Computed values

crystal & case & method & remark & transition-state energy (relative to the separated reactants) [eV] \\
\hline
a-SiO$_2$ with 4.1 OH/nm² & etch step (*O)SiF3 + HF(g) + NH3(g) → *OH + NH3(g) + SiF4(g) (HF breaking the last Si-O back bond, with NH3 as the proton's relay; once the site has reacted with 2 HF), Si site, starting bonds (Å): F 1.57, F 1.57, F 1.57, O 1.59, cell 1.45 nm² & ωB97M-V//r²SCAN+rVV10 with a CCSD(T) cluster correction & r2SCAN+rVV10 missed its lab check on barriers; a higher saddle may lie on the way; a lower path may exist; a structure isn't fully relaxed; one patch of a glass that a learned potential made; one site of one small amorphous model; the saddle covers only a later part of the step; the saddle may be that of another motion; the surface is metastable, as it has a lower form & -0.74 \\